Computed values

rev-vdW-DF2 run on SiMe3Cl adsorbed on Pt(111), with a quarter layer of O in fcc hollows (2×2), coverage 0.94 per nm², intact (remark: not checked against measurements; at best metastable, as a reacted form is lower in r2SCAN+rVV10) finished: adsorption energy, negative when adsorption is favourable = -0.62 eV
transition-state theory on r2SCAN+rVV10 run on α-quartz SiO2(0001) with 9.7 geminal silanols per nm², reaction O-H* + InMe3 → O-InMe2* + CH4 (first ligand exchange), 1.44 nm² cell (remark: this method missed its lab check on barriers) finished: log10 r (r in s⁻¹ per free site), from the gas phase at 1 Torr and 100 °C = 3.8, log10 r (r in s⁻¹ per free site), from the gas phase at 1 Torr and 200 °C = 3.0, log10 r (r in s⁻¹ per free site), from the gas phase at 1 Torr and 300 °C = 2.5, log10 r (r in s⁻¹ per free site), from the gas phase at 1 Torr and 400 °C = 2.2, common logarithm of the rate constant in s⁻¹ for the adsorbed reactant to cross the barrier at 100 °C = 6.3, common logarithm of the rate constant in s⁻¹ for the adsorbed reactant to cross the barrier at 200 °C = 7.6
HSE06 run on ZrSiO4 in I41/amd, Pt on Si's site (remark: spin-orbit coupling matters here, and is left out; less sure for a partly filled d or f shell; a charge may not be stable; the host's gap may be too narrow) finished: charge-state transition level (-3/-2) referenced to the VBM = 4.96 eV, charge-state transition level (-3/-2) under the CBM = 1.50 eV, charge-state transition level (-4/-3) referenced to the VBM = 4.99 eV, charge-state transition level (-4/-3) under the CBM = 1.47 eV
HSE06 at r2SCAN's lattice run on diamond cubic Si in Fd-3m, Al on Si's site next to interstitial Cr, charge +1, Cs but nearly C3v symmetry finished: minimum Al-Si bond distance at the defect in the 64-site cell with one k-point = 2.346 angstrom
HSE06-D3(BJ)//r2SCAN+rVV10 with a ωB97M-V cluster correction run on Ge(001)-(2×1):H surface, apart from the reacting sites, reaction SiHCl3(g) → SiHCl2* + Cl* (dissociative adsorption; SiHCl2 goes to the Ge atom and Cl to the B atom) at the two atoms of one dimer (bare Ge and bare B), 2.56 nm² slab cell (remark: not checked against measurements) finished: adsorption energy of the reactant before it reacts (negative values mean binding) = -0.52 eV
optB88-vdW//rev-vdW-DF2 run on decomposition of surface-bound SiH3N(CH3)2 to surface-bound SiH2N(CH3)2 and H on Si-terminated MnP-type RhSi(011) (b < a < c) bearing a F precoverage of 10.1 per nm², simulation cell of 1.58 nm² in the surface plane (remark: the same calculation in rev-vdW-DF2 missed its lab check on clean surfaces' barriers; the layer has a lower arrangement that the search missed; the surface itself rearranges; counts from the reactant's rearranged layer; may include a further rebuilding of the surface; it binds differently on the clean surface) finished: transition-state energy relative to that on the clean surface, both referenced to the gas phase = 0.78 eV
HSE06 run on hafnium zirconate in No. 7, yttrium replacing zirconium complexed with carbon replacing oxygen, polar orthorhombic phase, Hf and Zr in alternate (001) planes, charge 0, spin 1/2, on the O site with 2 Hf and 1 Zr at a mean 2.11 Å, about C1 symmetry, nucleus: Zr with 7 O at 2.00 to 2.27 Å and 1 C at 2.73 Å, 2.73 Å from the atom with the most spin (remark: this charge is never the stable one; the isotropic part is numerically unsure by about 3 MHz; the isotropic part lacks core polarization) finished: ⁹¹Zr principal hyperfine coupling constant of smallest magnitude = 3.14 MHz, intermediate-magnitude principal value of the ⁹¹Zr hyperfine tensor = 5.92 MHz, largest-magnitude principal value of the ⁹¹Zr hyperfine tensor = 6.57 MHz
r2SCAN ΔSCF on r2SCAN+rVV10 geometries run on bare (0001)-oriented cobalt surface, Cl atom (bonded to 3 Co of the surface) of the adsorbed product of the step SiCl4 → SiCl3* + Cl*, at a coverage of 1.19/nm² (remark: not checked against measurements; the product may have lower forms) finished: ΔBE(Cl 2p3/2) vs. Cl bonded to Si in SiCl4(g) (adsorbate-free surface work function Φ added) = -3.10 eV, Cl 2p3/2 BE shift, initial-state part (adsorbate-free surface WF added, reference: Cl bonded to Si in gas-phase SiCl4) = 0.16 eV, electronic relaxation part of the work-function-corrected chlorine 2p3/2 XPS shift vs. Cl attached to Si in SiCl4 vapour (Φ of the adsorbate-free surface added) = -3.26 eV
PBEsol (partly with r2SCAN force constants) + T-matrix and Boltzmann transport run on zinc monoselenide, phosphorus replacing zinc, defects of charge +1 at 1 × 10²⁰ cm⁻³, no scattering by free electrons or holes (remark: the same calculation in r2SCAN missed its lab check on dopants that give free carriers; from a small supercell, whose images affect the defect strongly) finished: lattice thermal conductivity at 300 K with defect scattering from the mass difference only = 17.3 W m⁻¹ K⁻¹
PBE0-D3(BJ) on r2SCAN+rVV10 geometries run on amorphous GeSe2, reaction Se-Se + CH3OH → Se-OCH3 + H-Se of one molecule with one Se-Se bond, at one 2.31 Å bond picked for a low product, with the attacked Se bonded to 1 Se and 1 Ge, and the leaving Se to 1 Se and 1 Ge at an angle of 108° to the bond (remark: a learned potential made the glass) finished: calculated band gap at Γ of the host cell before the molecule is added = 2.25 eV, calculated Γ–Γ gap of the periodic cell at the reactant-complex geometry = 2.25 eV, calculated Γ-point band gap of the product supercell = 2.23 eV
HSE06 ΔSCF on r2SCAN+rVV10 geometries run on a-HfO2 functionalized with OH at 6.7 groups/nm², surface O atom (bonded to Hf, and to Hf of the adsorbate; 0.1 Å below the adsorbate-free surface's top heavy atom) beside the adsorbed product of the step O-H* + O-Hf(C5H5)(NMe2)2* → (O)2Hf(C5H5)(NMe2)* + HNMe2 (earlier: HfCp(NMe2)3 binds at O-H and loses NMe2 as HNMe2), at a coverage of 0.84/nm² (remark: its lab check passed, but had no case like this; one small patch, and a learned potential made the glass; the product may have lower forms) finished: binding energy Eb of the oxygen 1s level with respect to the vacuum level of the surface without adsorbates (calibrated to one measured line) = 533.95 eV, XPS chemical shift of O 1s from the substrate component = -0.40 eV
r2SCAN + transition-state theory with a kT/h prefactor run on an N vacancy near the interface of pseudomorphic Al0.25Ga0.75N on GaN(0001), 4.2 Å into the GaN from interface 1, the Ga face, (0001), of GaN against Al0.25Ga0.75N, total charge +2, reaction: H in the N vacancy → the vacancy + H on a nearby anion (remark: one path at one site in one model; not checked against measurements) finished: order of magnitude, log10(k/s⁻¹), of the forward rate with zero-point vibrational energy correction at 125 °C = -16.4, order of magnitude, log10(k/s⁻¹), of the forward rate with zero-point vibrational energy correction at 400 °C = -4.2
LAK ΔSCF on r2SCAN geometries run on In-Ga-Zn oxide (amorphous, 2:3:1 metal atomic ratio), Ga atom (with a share of the trapped electrons; neighbours O at 1.94, 1.97 and 2.03 Å; nearest metal In at 2.80 Å; 4.64 Å from the defect) at interstitial H (charge -1; as a hydroxyl; nearest metals Zn at 2.4 Å, Zn at 2.5 Å, In at 2.6 Å, Ga at 2.9 Å and Ga at 3.3 Å) (remark: not checked against measurements; a learned potential made the glass; metals trap two of the electrons, and in HSE06 such forms are almost never as stable as charge +1; includes a lasting rearrangement of the glass; without the cell's charged background, about 0.2 eV higher per unit of positive charge) finished: Ga 2p core-level binding energy shift relative to the Ga average in the defect-free film = 0.13 eV
r2SCAN+rVV10//rev-vdW-DF2 run on NbF5 adsorbed on H-precovered (9.8 nm⁻²) Si-terminated NbSi2(10-12), simulation cell of 1.53 nm² in the surface plane (remark: the same calculation in rev-vdW-DF2 missed its lab check on clean surfaces; it may split as it lands) finished: surface binding energy of the adsorbate, Eb (negative if bound) = -0.63 eV
B3LYP-D4/C-PCM run on the intermediate in the aqueous cleavage of the Si-O bond of Si(OSiH3)(CH3)2-OSiH3 (a cluster model of a low-k organosilicate) by OH⁻ with N(CH3)4⁺, 3 further explicit waters, etchant at 1 mol/L, its parts already together, associative path; at this point: adduct finished: internuclear distance of the scissile Si–O bond to the leaving group = 1.898 angstrom
LAK ΔSCF on r2SCAN geometries run on amorphous gallium zinc oxide with an atomic Ga:Zn ratio of 1:1, Ga atom (with a share of the trapped electrons; neighbours O at 1.86, 1.87 and 1.92 Å; nearest metal Ga at 2.63 Å; 1.62 Å from the defect) at an O vacancy (charge 0; the missing O was bonded to 2 Ga and 1 Zn; nearest metals Ga at 1.5 Å, Ga at 1.6 Å, Zn at 2.3 Å, Zn at 3.3 Å and Ga at 3.6 Å) (remark: not checked against measurements; a learned potential made the glass) finished: Ga 2p core-level binding energy shift relative to the Ga average in the defect-free film = -0.40 eV
HSE06 run on interstitial H near the interface of Si2N2O on Si(001), 0.1 Å into the amorphous Si2N2O from interface 2, bonded to 1 N at charge +1, bonded to 1 Si at charge -1 (remark: one site in one model; one charge is only metastable; its depth differs with its charge; this method missed its lab check) finished: E(+1/0) − EV, with EV of Si = 1.48 eV, (+1/0) charge transition level below the CBM of Si = -0.36 eV, defect level (+1/0) above EV of a-Si2N2O = 3.26 eV, energy from the +1/0 transition level up to the amorphous Si2N2O CBM = 1.75 eV
binary-encounter-Bethe (BEB) theory on G0W0 levels//ωB97X-D3(BJ) run on gaseous Pt(CO)3(NH3), name: amminetricarbonylplatinum (remark: not checked against measurements) finished: electron-impact ionisation rate coefficient for Maxwellian electrons at kT = 2 eV = 8.8e-16 m³/s, electron-impact ionisation rate coefficient for Maxwellian electrons at kT = 3 eV = 5.5e-15 m³/s, electron-impact ionisation rate coefficient for Maxwellian electrons at kT = 5 eV = 2.9e-14 m³/s, electron-impact ionisation rate coefficient for Maxwellian electrons at kT = 10 eV = 1.4e-13 m³/s
transition-state theory on r2SCAN+rVV10 run on θ-phase TaN(0001) with one monolayer of NH occupying the lattice sites of the next N layer, reaction N-H* + MoO2Cl2 → N-MoO2Cl* + HCl (first ligand exchange), 0.89 nm² slab cell (remark: this method missed its lab check on barriers; a higher saddle may lie on the way; a lower path may exist; a structure isn't fully relaxed; its electronic state is in doubt) finished: common logarithm of the rate constant in s⁻¹ for the adsorbed reactant to cross the barrier at 100 °C = -0.6, common logarithm of the rate constant in s⁻¹ for the adsorbed reactant to cross the barrier at 200 °C = 1.9, common logarithm of the rate constant in s⁻¹ for the adsorbed reactant to cross the barrier at 300 °C = 3.5, common logarithm of the rate constant in s⁻¹ for the adsorbed reactant to cross the barrier at 400 °C = 4.7
HSE06 run on oxygen vacancy with an added nitrogen atom near the interface of orthorhombic HfO2(100) deposited on amorphous SiO2, at a depth of 0.7 Å in orthorhombic HfO2, measured from interface 1 (remark: one site in one model) finished: net spin magnetic moment in charge state -1 = 0.00 Bohr magnetons, shortest bond length of the N atom, to Hf, charge state -1 = 1.975 angstrom, IAO charge of the N atom, charge state -1 = -0.88 e
harmonic transition-state theory on r2SCAN+rVV10//rev-vdW-DF2 run on CH3CH2I(ads) → C2H5(ads) + I(ads) on Mo(110) at a F precoverage of 10.7 nm⁻², simulation cell of 1.12 nm² in the surface plane (remark: the same calculation in rev-vdW-DF2 missed its lab check on clean surfaces' barriers; the layer has a lower arrangement that the search missed; the layer rearranges into a higher form than its reference, and a lower one may exist; any barrier to entering the layer is left out; further bonds break past the saddle) finished: common logarithm of the reaction probability per surface collision from the gas phase at 300 °C, layer blocking not included = 0.0
RPBE ΔSCF on r2SCAN+rVV10 geometries run on Ir(111), with a quarter layer of O in fcc hollows (2×2), surface Ir atom (bonded to O and 9 Ir, and to Br of the adsorbate; 1.1 Å below the adsorbate-free surface's top heavy atom) beside intact adsorbed SiBr4, coverage 0.98 per nm² (remark: its lab check passed, but had no case like this; at best metastable, as a reacted form is lower) finished: Ir 4f7/2 core-level binding energy (CLBE, Fermi-level reference, aligned to one measured peak) = 60.75 eV, XPS chemical shift of Ir 4f7/2 from the substrate component = -0.06 eV
rev-vdW-DF2 run on HCOOH* → COOH* + H* on Ru(10-15) precovered with 2.2 tmm nm⁻², 1.35 nm² cell, tmm: trimethylenemethane (remark: this method missed its lab check on clean surfaces' barriers; the layer has a lower arrangement that the search missed; the barrier may be too high, as the path starts above the reactants' lowest state; counts from the reactant's rearranged layer; the top may be too high, as its layer is in a higher form than the reactant's; the search may have missed a lower arrangement of the layer; the clean surface's value is doubtful) finished: transition-state energy relative to that on the clean surface, both referenced to the gas phase = 0.41 eV
r2SCAN with semicore states run on amorphous indium zinc oxide with an atomic In:Zn ratio of 2:1, 48 In atoms, undefected host, quenched structure no. 5 (remark: such values missed their lab check, which had only other elements; a learned potential made the glass) finished: overall mean magnitude of the ¹¹⁵In NMR quadrupolar coupling C_Q = 203 MHz, average absolute nuclear quadrupole coupling constant (C_Q) of ¹¹⁵In for the 21 sites with 5-fold oxygen coordination = 222 MHz, average absolute nuclear quadrupole coupling constant (C_Q) of ¹¹⁵In for the 26 sites with 6-fold oxygen coordination = 179 MHz
rev-vdW-DF2 run on the reaction NiCp(NO)* → Ni(cyclo[CCHCHCHCH])(NO)* + H* on Al/Ni-terminated NiAl(110) precovered with 22.4 Ni per nm², 0.94 nm² cell (remark: this method missed its lab check on clean surfaces' barriers; the surface itself rearranges; the layer rearranges into a higher form than its reference, and a lower one may exist; an adsorbed state may be short-lived) finished: forward activation barrier from the adsorbed reactant = 0.88 eV
ωB97M-V/SMD//B3LYP-D4 run on breaking of the Si-N bond of Si(OSiH3)3-NHSiH3 by HF together with HCl in water (silicon oxynitride cluster model), 1 M pre-complexed etchant, +3 explicit H2O, associative route (remark: this method missed its lab check; the change with temperature is unreliable; ωB97M-V's Si-N barriers are far below those from measured etch rates) finished: Gibbs free energy of activation ΔG‡ at 80 °C for the greatest climb from the reactants or any previously reached minimum = 45.0 kJ mol⁻¹, common logarithm of the transition-state theory (TST) rate per bond per second with 1 molar pre-associated etchant at 80 °C = 6.2
DD-PBE0 on r2SCAN geometries run on extra Ag atom in porous OSG (SiCOH) with CH3:Si = 2:3, ground-state site in each structural model, averaged over models (remark: not checked against measurements; the glass is a bond-switching model) finished: charge-state transition level (0/+1) referenced to the VBM = 6.57 eV, charge-state transition level (-1/0) referenced to the VBM = 7.91 eV
PBEsol on rescaled r2SCAN geometries run on an extra O atom in amorphous TaC, in one cell, at the highest saddle of the easiest endless path, with nearby atoms Ta 1.95, Ta 1.96, Ta 1.99 Å away, without zero-point energy (remark: not checked against measurements; a site's energy may be too low, if the glass itself settled; a most stable site has a host atom moved to another place, and a lower one may have been missed; for H in metallic glasses such barriers are mostly above the measured ones; a learned potential made the glass) finished: diffusivity activation energy (Ea) = 3.86 eV
TASK on r2SCAN geometries run on InGaZnO4 in the R3m structure with 11.1% Ta occupancy of the Zn positions (dopant density 1.4×10²¹ cm⁻³), layered Ga/Zn ordering, periodically repeated neutral impurities of Cs symmetry, r2SCAN lattice of the pure host crystal, spin-orbit coupling not included (remark: not checked against measurements; another form is close in energy, and other methods may prefer it) finished: mean energy of the second-lowest majority-spin tantalum d level in the conduction band above the valence band maximum = 4.78 eV, second-lowest majority-spin Ta d conduction-band level bottom above the VBM = 4.63 eV, upper edge of the second-lowest majority-spin tantalum d level in the conduction band above the valence-band maximum = 4.84 eV, tantalum (Ta) d level filling, second-lowest majority-spin level in the conduction band = 1 %, Ta character of the second-lowest majority-spin Ta d resonance in the conduction band = 60 %
r²SCAN run on S at the Ir(111)/TaN(0001) coincidence interface with Ta-terminated WC-type TaN, solute coverage 1 atom per 1.02 nm², 16:13 coincidence cell, 13.9° rotation, TaN strained 2.7% and 2.7% (remark: not checked against measurements; an idealized interface, with no sites tried inside the TaN) finished: min E_seg vs. substitutional solute in bulk Ir (E_seg < 0: segregation favored) = -1.31 eV
LDA run on polar Pca2₁ HfO2 with cation-site fractions of 12.5% Al and 6.25% Mo, fully relaxed, one Hf26Al4Mo2O64 SQS, uniform switching through the tetragonal P4_2/nmc structure (remark: the same calculation in r2SCAN+rVV10 missed its lab check; the tetragonal structure is distorted; real films switch at far lower fields) finished: intrinsic coercive field from max. dE/dP along the path, forward switching = 12.0 MV/cm, intrinsic coercive field for backward switching, from the steepest slope of the energy path = 17.7 MV/cm
r2SCAN with semicore states run on In-Ga-Zn oxide (amorphous, 1:2:1 metal atomic ratio), Zn atom (bonded to 4 O at 1.91 to 2.04 Å), undefected host, quenched structure no. 6 (remark: such values missed their lab check; a learned potential made the glass) finished: ⁶⁷Zn quadrupole coupling C_Q (eQV_zz/h) = -16.1 MHz